At the LAK + Boltzmann transport with a constant mean free path level, HfIr3B4 (P6_3/m, hexagonal) (structure optimized with r2SCAN) (remark: not checked against measurements) shows an orbital MR (B ⊥ I, Bλ = 100 T nm, three-axis average) of 0.81 %, an orbital MR (B ⊥ I, Bλ = 1000 T nm, three-axis average) of 31 %, an orbital LMR at B × MFP = 100 T nm (mean of three axes) of 0.45 % and an orbital LMR at B × MFP = 1000 T nm (mean of three axes) of 18 %.

At the r2SCAN + Boltzmann transport with a constant mean free path level, LaPd3S4 (Pm-3n, cubic) (structure optimized with r2SCAN) (remark: not checked against measurements) shows an orbital MR (B ⊥ I, Bλ = 100 T nm, three-axis average) of 3.1 %, an orbital MR (B ⊥ I, Bλ = 1000 T nm, three-axis average) of 69 %, an orbital LMR at B × MFP = 100 T nm (mean of three axes) of 1.7 % and an orbital LMR at B × MFP = 1000 T nm (mean of three axes) of 19 %.

At the LAK + Boltzmann transport with a constant mean free path level, CaCu2P2 (I4/mmm, tetragonal) (structure optimized with r2SCAN) (remark: not checked against measurements) shows an orbital MR (B ⊥ I, Bλ = 100 T nm, three-axis average) of 2.0 %, an orbital MR (B ⊥ I, Bλ = 1000 T nm, three-axis average) of 58 %, an orbital LMR at B × MFP = 100 T nm (mean of three axes) of 0.61 % and an orbital LMR at B × MFP = 1000 T nm (mean of three axes) of 7.9 %.

At the HSE06 + Boltzmann transport with a constant mean free path level, C14 Laves phase Li2Ca (structure optimized with r2SCAN) (remark: not checked against measurements) shows an orbital MR (B ⊥ I, Bλ = 100 T nm, three-axis average) of 8.0 %, an orbital MR (B ⊥ I, Bλ = 1000 T nm, three-axis average) of 110 %, an orbital LMR at B × MFP = 100 T nm (mean of three axes) of 4.3 % and an orbital LMR at B × MFP = 1000 T nm (mean of three axes) of 47 %.

According to LAK + Boltzmann transport with a constant mean free path, eta2-CuAl (crystal structure from r²SCAN, cell edges b, c, a in order of increasing length) (remark: not checked against measurements) has an orbital MR (B ⊥ I, Bλ = 100 T nm, three-axis average) of 1.7 %, an orbital MR (B ⊥ I, Bλ = 1000 T nm, three-axis average) of 33 %, an orbital LMR at B × MFP = 100 T nm (mean of three axes) of 0.86 % and an orbital LMR at B × MFP = 1000 T nm (mean of three axes) of 17 %.

At the r2SCAN+SOC + Boltzmann transport with a constant mean free path level, HfRuSi (P-62m) (r2SCAN structure) (remark: not checked against measurements) shows an orbital MR (B ⊥ I, Bλ = 100 T nm, three-axis average) of 1.7 %, an orbital MR (B ⊥ I, Bλ = 1000 T nm, three-axis average) of 60 %, an orbital LMR at B × MFP = 100 T nm (mean of three axes) of 0.64 % and an orbital LMR at B × MFP = 1000 T nm (mean of three axes) of 13 %.

According to r2SCAN + Boltzmann transport with a constant mean free path, β-brass (CuZn) (structure optimized with r2SCAN) (remark: not checked against measurements) has an orbital MR (B ⊥ I, Bλ = 100 T nm, three-axis average) of 0.72 %, an orbital MR (B ⊥ I, Bλ = 1000 T nm, three-axis average) of 14 %, an orbital LMR at B × MFP = 100 T nm (mean of three axes) of 0.12 % and an orbital LMR at B × MFP = 1000 T nm (mean of three axes) of 5.6 %.

At the r2SCAN+SOC + Boltzmann transport with a constant mean free path level, anti-CdI2-type Ta2C (structure optimized with r2SCAN) (remark: not checked against measurements) shows an orbital MR (B ⊥ I, Bλ = 100 T nm, three-axis average) of 1.8 %, an orbital MR (B ⊥ I, Bλ = 1000 T nm, three-axis average) of 91 %, an orbital LMR at B × MFP = 100 T nm (mean of three axes) of 1.2 % and an orbital LMR at B × MFP = 1000 T nm (mean of three axes) of 46 %.

According to PBEsol + Boltzmann transport with a constant mean free path, rocksalt HfN (Fm-3m, cubic) (structure optimized with r2SCAN) (remark: not checked against measurements) has an orbital MR (B ⊥ I, Bλ = 100 T nm, three-axis average) of 0.55 %, an orbital MR (B ⊥ I, Bλ = 1000 T nm, three-axis average) of 8.7 %, an orbital LMR at B × MFP = 100 T nm (mean of three axes) of 0.30 % and an orbital LMR at B × MFP = 1000 T nm (mean of three axes) of 2.9 %.

According to LAK + Boltzmann transport with a constant mean free path, 1T-CoTe2 (structure optimized with r2SCAN) (remark: not checked against measurements; without dispersion, so weakly bound layers or chains may lie too far apart) has an orbital MR (B ⊥ I, Bλ = 100 T nm, three-axis average) of 0.29 %, an orbital MR (B ⊥ I, Bλ = 1000 T nm, three-axis average) of 14 %, an orbital LMR at B × MFP = 100 T nm (mean of three axes) of 0.21 % and an orbital LMR at B × MFP = 1000 T nm (mean of three axes) of 11 %.

According to r2SCAN + Boltzmann transport with a constant mean free path, cubic Laves phase ZrNi2 (structure optimized with r2SCAN) (remark: not checked against measurements; the lattice has imaginary phonons at 295 K in one or more functionals) has an orbital MR (B ⊥ I, Bλ = 100 T nm, three-axis average) of 1.3 %, an orbital MR (B ⊥ I, Bλ = 1000 T nm, three-axis average) of 43 %, an orbital LMR at B × MFP = 100 T nm (mean of three axes) of 0.69 % and an orbital LMR at B × MFP = 1000 T nm (mean of three axes) of 17 %.

According to r2SCAN + Boltzmann transport with a constant mean free path, Hf2NiP (P21/m) (r2SCAN structure, axes b < a < c) (remark: not checked against measurements) has an orbital MR (B ⊥ I, Bλ = 100 T nm, three-axis average) of 1.8 %, an orbital MR (B ⊥ I, Bλ = 1000 T nm, three-axis average) of 49 %, an orbital LMR at B × MFP = 100 T nm (mean of three axes) of 0.84 % and an orbital LMR at B × MFP = 1000 T nm (mean of three axes) of 20 %.

At the LAK + Boltzmann transport with a constant mean free path level, HfCuSiAs (P4/nmm, tetragonal) (structure optimized with r2SCAN) (remark: not checked against measurements) shows an orbital MR (B ⊥ I, Bλ = 100 T nm, three-axis average) of 2.6 %, an orbital MR (B ⊥ I, Bλ = 1000 T nm, three-axis average) of 100 %, an orbital LMR at B × MFP = 100 T nm (mean of three axes) of 1.6 % and an orbital LMR at B × MFP = 1000 T nm (mean of three axes) of 48 %.

At the PBEsol + Boltzmann transport with a constant mean free path level, Li2Sr3 (P4_2/mnm, tetragonal) (structure optimized with r2SCAN) (remark: not checked against measurements; the structure isn't fully relaxed) shows an orbital MR (B ⊥ I, Bλ = 100 T nm, three-axis average) of 8.8 %, an orbital MR (B ⊥ I, Bλ = 1000 T nm, three-axis average) of 140 %, an orbital LMR at B × MFP = 100 T nm (mean of three axes) of 5.1 % and an orbital LMR at B × MFP = 1000 T nm (mean of three axes) of 50 %.

At the r2SCAN + Boltzmann transport with a constant mean free path level, CaPd2Ge2 (I4/mmm, tetragonal) (structure optimized with r2SCAN) (remark: not checked against measurements) shows an orbital MR (B ⊥ I, Bλ = 100 T nm, three-axis average) of 1.2 %, an orbital MR (B ⊥ I, Bλ = 1000 T nm, three-axis average) of 35 %, an orbital LMR at B × MFP = 100 T nm (mean of three axes) of 0.67 % and an orbital LMR at B × MFP = 1000 T nm (mean of three axes) of 17 %.

At the PBEsol + Boltzmann transport with a constant mean free path level, FeAl6 (Cmcm, orthorhombic) (r2SCAN-relaxed structure, b < a < c) (remark: not checked against measurements) shows an orbital MR (B ⊥ I, Bλ = 100 T nm, three-axis average) of 3.0 %, an orbital MR (B ⊥ I, Bλ = 1000 T nm, three-axis average) of 83 %, an orbital LMR at B × MFP = 100 T nm (mean of three axes) of 1.6 % and an orbital LMR at B × MFP = 1000 T nm (mean of three axes) of 21 %.

According to HSE06 + Boltzmann transport with a constant mean free path, Y3Pt2Ga9 (Immm, orthorhombic) (r2SCAN-optimized geometry with lattice parameters a < b < c) (remark: not checked against measurements) has an orbital MR (B ⊥ I, Bλ = 100 T nm, three-axis average) of 2.0 %, an orbital MR (B ⊥ I, Bλ = 1000 T nm, three-axis average) of 49 %, an orbital LMR at B × MFP = 100 T nm (mean of three axes) of 0.89 % and an orbital LMR at B × MFP = 1000 T nm (mean of three axes) of 17 %.

At the LAK + Boltzmann transport with a constant mean free path level, CaCu5-type LaCu5 (P6/mmm, hexagonal) (structure optimized with r2SCAN) (remark: not checked against measurements) shows an orbital MR (B ⊥ I, Bλ = 100 T nm, three-axis average) of 2.4 %, an orbital MR (B ⊥ I, Bλ = 1000 T nm, three-axis average) of 55 %, an orbital LMR at B × MFP = 100 T nm (mean of three axes) of 1.1 % and an orbital LMR at B × MFP = 1000 T nm (mean of three axes) of 17 %.

At the r2SCAN + Boltzmann transport with a constant mean free path level, Mo5SiB2 (I4/mcm) (r2SCAN structure) (remark: not checked against measurements) shows an orbital MR (B ⊥ I, Bλ = 100 T nm, three-axis average) of 4.4 %, an orbital MR (B ⊥ I, Bλ = 1000 T nm, three-axis average) of 62 %, an orbital LMR at B × MFP = 100 T nm (mean of three axes) of 2.4 % and an orbital LMR at B × MFP = 1000 T nm (mean of three axes) of 25 %.

At the r2SCAN + Boltzmann transport with a constant mean free path level, Nb5Si3B (P6_3/mcm, hexagonal) (structure optimized with r2SCAN) (remark: not checked against measurements) shows an orbital MR (B ⊥ I, Bλ = 100 T nm, three-axis average) of 4.6 %, an orbital MR (B ⊥ I, Bλ = 1000 T nm, three-axis average) of 86 %, an orbital LMR at B × MFP = 100 T nm (mean of three axes) of 2.4 % and an orbital LMR at B × MFP = 1000 T nm (mean of three axes) of 30 %.

According to PBEsol + Boltzmann transport with a constant mean free path, Sc2Au2Sn (P4/mbm, tetragonal) (structure optimized with r2SCAN) (remark: not checked against measurements) has an orbital MR (B ⊥ I, Bλ = 100 T nm, three-axis average) of 1.3 %, an orbital MR (B ⊥ I, Bλ = 1000 T nm, three-axis average) of 42 %, an orbital LMR at B × MFP = 100 T nm (mean of three axes) of 0.70 % and an orbital LMR at B × MFP = 1000 T nm (mean of three axes) of 14 %.

According to HSE06 + Boltzmann transport with a constant mean free path, MoBe12 (I4/mmm, tetragonal) (structure optimized with r2SCAN) (remark: not checked against measurements) has an orbital MR (B ⊥ I, Bλ = 100 T nm, three-axis average) of 3.1 %, an orbital MR (B ⊥ I, Bλ = 1000 T nm, three-axis average) of 71 %, an orbital LMR at B × MFP = 100 T nm (mean of three axes) of 1.2 % and an orbital LMR at B × MFP = 1000 T nm (mean of three axes) of 16 %.

According to HSE06 + Boltzmann transport with a constant mean free path, TiFe (Pm-3m) (r2SCAN structure) (remark: not checked against measurements) has an orbital MR (B ⊥ I, Bλ = 100 T nm, three-axis average) of 0.55 %, an orbital MR (B ⊥ I, Bλ = 1000 T nm, three-axis average) of 47 %, an orbital LMR at B × MFP = 100 T nm (mean of three axes) of 0.023 % and an orbital LMR at B × MFP = 1000 T nm (mean of three axes) of 0.38 %.

At the PBEsol + Boltzmann transport with a constant mean free path level, D019 Al3Y (structure optimized with r2SCAN) (remark: not checked against measurements) shows an orbital MR (B ⊥ I, Bλ = 100 T nm, three-axis average) of 2.6 %, an orbital MR (B ⊥ I, Bλ = 1000 T nm, three-axis average) of 59 %, an orbital LMR at B × MFP = 100 T nm (mean of three axes) of 1.4 % and an orbital LMR at B × MFP = 1000 T nm (mean of three axes) of 31 %.

At the r2SCAN + Boltzmann transport with a constant mean free path level, LaIr5 (P6/mmm, hexagonal) (structure optimized with r2SCAN) (remark: not checked against measurements) shows an orbital MR (B ⊥ I, Bλ = 100 T nm, three-axis average) of 3.2 %, an orbital MR (B ⊥ I, Bλ = 1000 T nm, three-axis average) of 70 %, an orbital LMR at B × MFP = 100 T nm (mean of three axes) of 1.6 % and an orbital LMR at B × MFP = 1000 T nm (mean of three axes) of 23 %.

At the r2SCAN + Boltzmann transport with a constant mean free path level, hexagonal BaTiSe3 (structure optimized with r2SCAN) (remark: not checked against measurements; without dispersion, so weakly bound layers or chains may lie too far apart) shows an orbital MR (B ⊥ I, Bλ = 100 T nm, three-axis average) of 5.6 %, an orbital MR (B ⊥ I, Bλ = 1000 T nm, three-axis average) of 120 %, an orbital LMR at B × MFP = 100 T nm (mean of three axes) of 2.6 % and an orbital LMR at B × MFP = 1000 T nm (mean of three axes) of 33 %.

According to r2SCAN+SOC + Boltzmann transport with a constant mean free path, La5B2N6 (C2/m) (r2SCAN structure, axes b < c < a) (remark: not checked against measurements) has an orbital MR (B ⊥ I, Bλ = 100 T nm, three-axis average) of 0.39 %, an orbital MR (B ⊥ I, Bλ = 1000 T nm, three-axis average) of 29 %, an orbital LMR at B × MFP = 100 T nm (mean of three axes) of 0.053 % and an orbital LMR at B × MFP = 1000 T nm (mean of three axes) of 3.3 %.

At the r2SCAN+SOC + Boltzmann transport with a constant mean free path level, LaAu2 (P6/mmm, hexagonal) (structure optimized with r2SCAN) (remark: not checked against measurements; the lattice has imaginary phonons at 295 K in one or more functionals) shows an orbital MR (B ⊥ I, Bλ = 100 T nm, three-axis average) of 0.98 %, an orbital MR (B ⊥ I, Bλ = 1000 T nm, three-axis average) of 34 %, an orbital LMR at B × MFP = 100 T nm (mean of three axes) of 0.33 % and an orbital LMR at B × MFP = 1000 T nm (mean of three axes) of 8.0 %.

According to r2SCAN + Boltzmann transport with a constant mean free path, tetragonal Mo2B (structure optimized with r2SCAN) (remark: not checked against measurements; the lattice has imaginary phonons at 295 K in one or more functionals) has an orbital MR (B ⊥ I, Bλ = 100 T nm, three-axis average) of 2.0 %, an orbital MR (B ⊥ I, Bλ = 1000 T nm, three-axis average) of 45 %, an orbital LMR at B × MFP = 100 T nm (mean of three axes) of 0.93 % and an orbital LMR at B × MFP = 1000 T nm (mean of three axes) of 16 %.

According to PBEsol + Boltzmann transport with a constant mean free path, SnTaS2 (P6_3/mmc, hexagonal) (structure optimized with r2SCAN) (remark: not checked against measurements) has an orbital MR (B ⊥ I, Bλ = 100 T nm, three-axis average) of 1.6 %, an orbital MR (B ⊥ I, Bλ = 1000 T nm, three-axis average) of 22 %, an orbital LMR at B × MFP = 100 T nm (mean of three axes) of 0.74 % and an orbital LMR at B × MFP = 1000 T nm (mean of three axes) of 5.4 %.

At the PBEsol + Boltzmann transport with a constant mean free path level, La3Tl5 (Cmcm, orthorhombic) (r2SCAN-relaxed structure, b < a < c) (remark: not checked against measurements) shows an orbital MR (B ⊥ I, Bλ = 100 T nm, three-axis average) of 4.7 %, an orbital MR (B ⊥ I, Bλ = 1000 T nm, three-axis average) of 91 %, an orbital LMR at B × MFP = 100 T nm (mean of three axes) of 2.0 % and an orbital LMR at B × MFP = 1000 T nm (mean of three axes) of 25 %.

According to r2SCAN + Boltzmann transport with a constant mean free path, r-TiAl2 (structure optimized with r2SCAN) (remark: not checked against measurements) has an orbital MR (B ⊥ I, Bλ = 100 T nm, three-axis average) of 2.1 %, an orbital MR (B ⊥ I, Bλ = 1000 T nm, three-axis average) of 53 %, an orbital LMR at B × MFP = 100 T nm (mean of three axes) of 1.0 % and an orbital LMR at B × MFP = 1000 T nm (mean of three axes) of 26 %.